First-principles data

When monoclinic C₂H₂KN₅O₂ (P2₁/c) is calculated with r²SCAN+rVV10 shifted to the HSE06 gap, the refractive index (589 nm, nearly ⊥ bc plane) is 1.62, the RI at 589 nm (along b) is 1.67 and the refractive index at 589 nm at 9° to the c axis is 1.83.
We ran r²SCAN shifted to the HSE06 gap on γ-copper molybdate and found that its index of refraction at 29° to the b-axis for a wavelength of 589 nm is 2.11, its refractive index at 589 nm in a direction 29° from the a axis is 2.28 and its refractive index at 589 nm at 61° to the c axis is 2.42.
When tetragonal Ag₂PdF₄ (I4/mmm) is calculated with r²SCAN shifted to the HSE06 gap, the refractive index perpendicular to the c axis at 589 nm is 1.85 and the real part of the refractive index for E ∥ c at 589 nm is 1.79.
We ran r²SCAN shifted to the HSE06 gap on tetragonal Li₂YAsO (P4/mmm) and found that its refractive index perpendicular to the c axis at 589 nm is 2.74 and its real part of the refractive index for E ∥ c at 589 nm is 2.68.